{"formula": "Ni₅SiSb", "sg": "P4/mmm", "xc": "DFT (r2SCAN)", "average net Bader charge per Ni atom [e]": -0.17, "average net Bader charge per Si atom [e]": 0.59, "average net Bader charge per Sb atom [e]": 0.27}
{"formula": "Cm₄Si₃S₁₂", "sg": "R3c", "xc": "DFT (r2SCAN)", "volume per atom [A^3/atom]": 22}